Simulation summary

| Compound | Space group | System | Theory | Remark | Result |
|---|---|---|---|---|---|
| ZrHfO<sub>4</sub> | Pc, #7 | Y<sub>Zr</sub>–V<sub>O</sub> pair, ordered alloy, lowest-energy configuration for each charge state | HSE06 | not checked against measurements | relaxation volume (charge +2, Fermi level at the valence band top) 5.6 Å³; relaxation volume (charge +2, Fermi level at the conduction band bottom) 9.1 Å³ |
| monoclinic HfO<sub>2</sub> | - | N<sub>O</sub>–Sn<sub>Hf</sub> pair, most favourable atomic arrangement for each defect charge | HSE06 | not checked against measurements | relaxation volume (charge +1, Fermi level at the valence band top) 2.4 Å³; relaxation volume (charge +1, Fermi level at the conduction band bottom) 2.4 Å³; slope of the formation energy with tensile biaxial strain in the (001) plane (charge +1, Fermi level at the valence band top) 20 meV/%; slope of the formation energy with tensile strain under uniaxial stress along [100] (charge +1, Fermi level at the valence band top) 11 meV/% |
| wurtzite GaN | - | F<sub>N</sub>–Zn<sub>Ga</sub> pair, most favourable atomic arrangement for each defect charge | HSE06 | not checked against measurements | relaxation volume (charge +1, Fermi level at the valence band top) 6.7 Å³; relaxation volume (charge +1, Fermi level at the conduction band bottom) 12.8 Å³; slope of the formation energy with tensile biaxial strain in the (001) plane (charge +1, Fermi level at the valence band top) -156 meV/%; slope of the formation energy with tensile strain under uniaxial stress along [100] (charge +1, Fermi level at the valence band top) -53 meV/% |